{"compound": "amorphous In-Zn oxide (In:Zn = 2:1)", "system": "In atom (bonded to 5 O; to 4 O without the defect; 3.88 Å from the defect) at an O vacancy (charge +2; the missing O was bonded to 2 In and 1 Zn; nearest metals Zn at 1.5 Å, In at 2.1 Å, Zn at 2.7 Å, In at 2.9 Å and Zn at 3.1 Å)", "method": "DFT (r2SCAN)", "remark": "not checked against measurements; a learned potential made the glass; without the cell's charged background, about 0.2 eV higher per unit of positive charge; with the core hole its sign may differ", "initial-state In 1s binding-energy shift (relative to its element's mean in the defect-free film) [eV]": 0.48, "initial-state In 1s binding-energy shift (relative to the same atom without the defect) [eV]": 0.30}
{"compound": "a-In–Ga–Zn–O with cation ratio In:Ga:Zn = 1:2:1", "system": "11 non-hydroxyl O atoms (those within 4 Å of the defect) at interstitial H (charge -1; as a hydroxyl; nearest metals Ga at 2.4 Å, Ga at 2.4 Å, In at 2.8 Å, Ga at 2.9 Å and Ga at 3.0 Å)", "method": "DFT (r2SCAN)", "remark": "not checked against measurements; a learned potential made the glass; it may ionize in a larger cell; metals trap two of the electrons, and in HSE06 such forms are almost never as stable as charge +1; includes a lasting rearrangement of the glass; without the cell's charged background, about 0.2 eV higher per unit of positive charge", "mean initial-state O 1s binding-energy shift (relative to the same atoms without the defect) [eV]": 0.03}